Calculated properties

K2OsO2Cl4 [I4/mmm] | r2SCAN+rVV10 | magnetization M 0.0 μB per atom
nickel dihydroxide [R-3m] | r2SCAN+rVV10 | magnetization M 0.0 μB per atom
PtAu₂Cl₄ [C2/m] | r2SCAN+rVV10 | magnetization M 0.0 μB per atom
OsTcO₄ [P2₁] | r²SCAN | magnetization M 0.0 μB per atom
Zr₂TiPb [Fm-3m] | GGA-PBE | magnetization M 0.5 μB per atom
MnFeO₂ [P-3m1] | r2SCAN+U+rVV10 | magnetization M 0.0 μB per atom
CaFe2AsN [Cmcm] | GGA-PBEsol | magnetization M 0.0 μB per atom
trifluorosilane [Cmm2] | optB86b-vdW | magnetization M 0.0 μB per atom
Cu₂PtS₆ [Pnnm] | r²SCAN | magnetization M 0.0 μB per atom
aluminum metaphosphate [R32] | r²SCAN | magnetization M 0.0 μB per atom
Li₂FeVO₄ [Pm] | r²SCAN | magnetization M 0.0 μB per atom
PdPtAu [P4/nmm] | r²SCAN | magnetization M 0.0 μB per atom
Ba₇Se₂Cl₁₀ [C2/m] | GGA-PBE | magnetization M 0.0 μB per atom
KRh₂B₂ [Fddd] | r²SCAN | magnetization M 0.0 μB per atom
La₂Y₄Se₁₁ [Pm] | r²SCAN | magnetization M 0.0 μB per atom
MnSb2S4 [Pnma] | r2SCAN+rVV10 | magnetization M 0.0 μB per atom